{"compound": "elemental ruthenium", "space_group": "P63/mmc", "system": "Co substituting for Ru at the unstable stacking fault for 1/3[-12-10] slip on (10-10)", "method": "RPBE on r2SCAN geometries", "remark": "not checked against measurements; this method finds another magnetic state", "segregation energy at the site closest to the fault plane (negative = bound) [eV]": 0.022, "E_seg at the most stable site near the fault, negative for binding [eV]": -0.143}
{"compound": "hydroxylated β-Ga2O3(010), with 5.8 terminal OH and 5.8 bridging OH per nm²", "system": "reaction O-H* + SnCl4 → O-SnCl3* + HCl (first ligand exchange), 1.37 nm² cell", "method": "r2SCAN+rVV10", "remark": "the saddle covers only part of the step", "ΔZPE‡ (transition state minus adsorbed state) [eV]": -0.07, "zero-point correction to E_TS, with the separated reactants as the zero of energy [eV]": -0.03}